Q: What does HSE give for Sr2TaNbN2O4 (P4cc)?
A: The total energy with respect to the I4-ordered phase is -1.597 meV atom⁻¹.